Ti2IrRh9 [P4/mmm] was studied in PBEsol, where its near-Fermi-level density of states (DOS, window half-width ≈ 0.4 eV) equals 0.894 states/eV per atom.
Within SevenNet-l3i5 (machine-learned potential), Co2Cu2Al [I4/mmm] (remark: doubtful: it relaxed to a cell whose proportions differ from the given one's by over 8%; without LO-TO splitting) is found to have a highest phonon wavenumber at q = 0 (without LO–TO splitting) of 372 1/cm.
A P-on-S substitution (P_S) (4-fold site) in Ir3S8 [R-3, No. 148] (1 out of 24) was studied in PBEsol, where its near-Fermi-level density of states (DOS, window half-width ≈ 0.4 eV) equals 0.122 states/eV per atom.
Within HSE12, a film with its surfaces parallel to the (100) planes of Rb2NiH4 (thickness t ≈ 9 Å (ordered-cell indices)) is found to have a CBM depth below vacuum of 1.7 eV.
Within PBEsol, Co4Al5Si (010) [C2/m, No. 12] (film thickness 5.9 Å) is found to have a near-Fermi-level density of states (DOS, window half-width ≈ 0.2 eV) of 0.711 states/eV per atom.
CsTlTe (11-20) [P3m1, No. 156] (film thickness 7.5 Å) was studied in PET-MAD-S 1.6 (machine-learned potential), where its surface energy equals 0.2 J m⁻².
The (110) surface of Sc4RhGa3 [P4/mmm] (11.6 Å film) was studied in r2SCAN (remark: doubtful), where its near-Fermi-level density of states (DOS, window half-width ≈ 0.2 eV) equals 0.619 states/eV per atom.
A neutral vacancy on the Pd sublattice (V_Pd) in PdCuAsO [P4/nmm, No. 129] (32-site supercell) was studied in PBEsol+DMFT, where its largest screened d-shell local moment in the paramagnetic phase equals 0.391 μ_B and its max. instantaneous d moment equals 0.846 μ_B.